Simulation summary

When beta-MnO2 is calculated with r²SCANh, the formation energy is -1.91 eV atom⁻¹. Experiment gives it a formation enthalpy of -520 kJ/mol, or -1.796 eV/atom (pyrolusite, 298 K). We ran r²SCAN+rVV10 on SnTi2PbO6 in P-1 and found that its formation energy is -2.58 eV atom⁻¹.